In-Zn-O in the amorphous phase (In:Zn at. ratio 2:1), O atom (bonded to 4 In; 3.64 Å from the defect) at an O vacancy holding one H (charge +1; as H on metal; the missing O was bonded to 3 In; nearest metals In at 2.0 Å, In at 2.1 Å, In at 2.8 Å, In at 3.3 Å and In at 3.7 Å) by DFT (r2SCAN) (remark: not checked against measurements; a learned potential made the glass; without the cell's charged background, about 0.2 eV higher per unit of positive charge; with the core hole its sign may differ) => O 1s binding energy shift without final-state effects, relative to the O average in the defect-free film 0.10 eV, O 1s binding energy shift without final-state effects, relative to the same atom in the absence of the defect -0.03 eV
In-Ga-Zn oxide (amorphous, 1:1:2 metal atomic ratio), O atom (neighbours Ga at 1.84 Å (which has 4 O), Zn at 2.01 Å (3 O), Zn at 2.10 Å (4 O), In at 2.21 Å (6 O); 3.74 Å from the defect) at an O vacancy (charge +2; the missing O was bonded to 3 In and 1 Zn; nearest metals In at 2.1 Å, In at 2.2 Å, Zn at 2.4 Å, In at 2.8 Å and Zn at 3.5 Å) by DFT (r2SCAN) (remark: not checked against measurements; a learned potential made the glass; includes a lasting rearrangement of the glass; without the cell's charged background, about 0.2 eV higher per unit of positive charge; with the core hole its sign may differ) => O 1s binding energy shift without final-state effects, relative to the O average in the defect-free film -0.03 eV, O 1s binding energy shift without final-state effects, relative to the same atom in the absence of the defect -0.65 eV
amorphous-phase InGaZnO4, O atom (bonded to 2 In and 2 Zn; to 2 In and 1 Zn without the defect; 3.14 Å from the defect) at an O vacancy holding one H (charge +1; as H on metal; the missing O was bonded to 1 In, 1 Ga and 1 Zn; nearest metals In at 1.9 Å, Ga at 2.3 Å, Zn at 2.4 Å, In at 2.8 Å and In at 3.4 Å) by DFT (r2SCAN) (remark: not checked against measurements; a learned potential made the glass; without the cell's charged background, about 0.2 eV higher per unit of positive charge; with the core hole its sign may differ) => O 1s binding energy shift without final-state effects, relative to the O average in the defect-free film -0.23 eV, O 1s binding energy shift without final-state effects, relative to the same atom in the absence of the defect 0.23 eV
amorphous In-Ga-Zn oxide (In:Ga:Zn = 2:2:1), O atom (bonded to 2 Ga and 2 Zn; 3.06 Å from the defect) at interstitial H (charge -1; as a hydroxyl; nearest metals Zn at 2.3 Å, Zn at 2.4 Å, Ga at 2.7 Å, Zn at 2.7 Å and Ga at 2.7 Å) by DFT (r2SCAN) (remark: not checked against measurements; a learned potential made the glass; the structure isn't a minimum in HSE06; metals trap two of the electrons, and in HSE06 such forms are almost never as stable as charge +1; without the cell's charged background, about 0.2 eV higher per unit of positive charge; with the core hole its sign may differ) => O 1s binding energy shift without final-state effects, relative to the O average in the defect-free film 0.16 eV, O 1s binding energy shift without final-state effects, relative to the same atom in the absence of the defect 0.01 eV
In-Ga-Zn oxide (amorphous, 2:1:1 metal atomic ratio), O atom (bonded to 3 In and 1 Ga; 3.90 Å from the defect) at interstitial H (charge -1; as H on metal; nearest metals In at 1.8 Å, Ga at 2.6 Å, Zn at 2.7 Å, Zn at 2.7 Å and In at 2.7 Å) by DFT (r2SCAN) (remark: not checked against measurements; a learned potential made the glass; usually not the lowest form at this charge; includes a lasting rearrangement of the glass; without the cell's charged background, about 0.2 eV higher per unit of positive charge; with the core hole its sign may differ) => O 1s binding energy shift without final-state effects, relative to the O average in the defect-free film 0.43 eV, O 1s binding energy shift without final-state effects, relative to the same atom in the absence of the defect -0.02 eV
In-Ga-Zn oxide (amorphous, 1:2:1 metal atomic ratio), O atom (bonded to 1 Ga and 2 Zn; 3.37 Å from the defect) at an O vacancy (charge 0; the missing O was bonded to 1 In and 2 Ga; nearest metals Ga at 1.4 Å, In at 1.7 Å, Ga at 2.9 Å, Zn at 3.3 Å and Ga at 3.4 Å) by DFT (r2SCAN) (remark: not checked against measurements; a learned potential made the glass; with the core hole its sign may differ) => O 1s binding energy shift without final-state effects, relative to the O average in the defect-free film -0.07 eV, O 1s binding energy shift without final-state effects, relative to the same atom in the absence of the defect 0.22 eV
amorphous In-Ga-Zn oxide (In:Ga:Zn = 2:1:3), O atom (bonded to 2 In and 1 Zn; to 3 In and 1 Zn without the defect; 2.92 Å from the defect) at an O vacancy holding one H (charge -1; as H on metal; the missing O was bonded to 2 In and 2 Zn; nearest metals Zn at 1.9 Å, In at 1.9 Å, Zn at 2.3 Å, In at 2.6 Å and Zn at 3.7 Å) by DFT (r2SCAN) (remark: not checked against measurements; a learned potential made the glass; it may ionize in a larger cell; metals trap two of the electrons, and in HSE06 such forms are almost never as stable as charge +1; without the cell's charged background, about 0.2 eV higher per unit of positive charge; with the core hole its sign may differ) => O 1s binding energy shift without final-state effects, relative to the O average in the defect-free film -0.35 eV, O 1s binding energy shift without final-state effects, relative to the same atom in the absence of the defect -0.17 eV
amorphous In2O3, O atom (bonded to 4 In; 2.66 Å from the defect) at an O vacancy (charge +2; the missing O was bonded to 4 In; nearest metals In at 2.3 Å, In at 2.5 Å, In at 2.5 Å, In at 2.6 Å and In at 3.1 Å) by DFT (r2SCAN) (remark: not checked against measurements; a learned potential made the glass; without the cell's charged background, about 0.2 eV higher per unit of positive charge; with the core hole its sign may differ) => O 1s binding energy shift without final-state effects, relative to the O average in the defect-free film 0.51 eV, O 1s binding energy shift without final-state effects, relative to the same atom in the absence of the defect 0.50 eV
In-Ga-Zn oxide (amorphous, 1:3:2 metal atomic ratio), O atom (bonded to 3 Ga; 3.03 Å from the defect) at an O vacancy (charge 0; the missing O was bonded to 3 Ga; nearest metals Ga at 1.4 Å, Ga at 1.7 Å, Ga at 2.1 Å, Ga at 3.5 Å and Ga at 3.5 Å) by DFT (r2SCAN) (remark: not checked against measurements; a learned potential made the glass; with the core hole its sign may differ) => O 1s binding energy shift without final-state effects, relative to the O average in the defect-free film -0.55 eV, O 1s binding energy shift without final-state effects, relative to the same atom in the absence of the defect -0.29 eV
In-Ga-Zn oxide (amorphous, 4:1:1 metal atomic ratio), O atom (bonded to 4 In; 3.77 Å from the defect) at an O vacancy (charge +2; the missing O was bonded to 4 In; nearest metals In at 2.3 Å, In at 2.3 Å, In at 2.5 Å, In at 2.6 Å and Ga at 3.7 Å) by DFT (r2SCAN) (remark: not checked against measurements; a learned potential made the glass; without the cell's charged background, about 0.2 eV higher per unit of positive charge; with the core hole its sign may differ) => O 1s binding energy shift without final-state effects, relative to the O average in the defect-free film 0.42 eV, O 1s binding energy shift without final-state effects, relative to the same atom in the absence of the defect 0.18 eV
In-Ga-O in the amorphous phase (In:Ga at. ratio 1:5), O atom (bonded to 3 Ga; 3.35 Å from the defect) at an O vacancy holding one H (charge +1; as H on metal; the missing O was bonded to 3 Ga; nearest metals Ga at 1.8 Å, Ga at 2.2 Å, Ga at 2.3 Å, Ga at 2.8 Å and Ga at 3.4 Å) by DFT (r2SCAN) (remark: not checked against measurements; a learned potential made the glass; without the cell's charged background, about 0.2 eV higher per unit of positive charge; with the core hole its sign may differ) => O 1s binding energy shift without final-state effects, relative to the O average in the defect-free film 0.01 eV, O 1s binding energy shift without final-state effects, relative to the same atom in the absence of the defect 0.00 eV
In-Ga-Zn oxide (amorphous, 5:1:6 metal atomic ratio), O atom (bonded to 1 In, 1 Ga and 2 Zn; 2.59 Å from the defect) at an O vacancy holding one H (charge -1; as H on metal; the missing O was bonded to 1 In, 1 Ga and 1 Zn; nearest metals In at 1.7 Å, In at 2.0 Å, In at 2.3 Å, Zn at 2.3 Å and Zn at 3.7 Å) by DFT (r2SCAN) (remark: not checked against measurements; a learned potential made the glass; the structure isn't a minimum in HSE06; metals trap two of the electrons, and in HSE06 such forms are almost never as stable as charge +1; without the cell's charged background, about 0.2 eV higher per unit of positive charge; with the core hole its sign may differ) => O 1s binding energy shift without final-state effects, relative to the O average in the defect-free film 0.32 eV, O 1s binding energy shift without final-state effects, relative to the same atom in the absence of the defect 0.08 eV